Calculated properties

Compound; Theory; Remark; Energy change on exchange with a top-layer atom [eV]
single Co adatom on Ta(110) with Ni in a quarter of its top layer; PBEsol; "the adatom is metastable, as it's lower once it enters or rearranges the surface; the adatom is partly embedded, or the surface buckles under it; functionals disagree on its spin; the added element's arrangement is assumed"; -0.192
single Fe atom adsorbed on Cu(100); r2SCAN+rVV10; -; -0.236
single Bi atom adsorbed on Fe(100); RPBE; -; 1.034